Calculated properties

Formula & Space group & Functional & Average volume per atom [A^3/atom] \\
\hline
Hf1 O1 Zr3 & Pm-3m & PBEsol & 18 \\